compound, system, theory, remark, segregation energy relative to the most stable bulk Ru site (negative = bound) [eV]
"C_i at the asymmetric 86° GB (8 -9 1 5)/(4 -3 -1 -15), hcp Ru", "site ranked 2 of 84 from the most stable by a learned potential, 0.97 solute atoms per nm²", r2SCAN meta-GGA, not checked against measurements, -1.48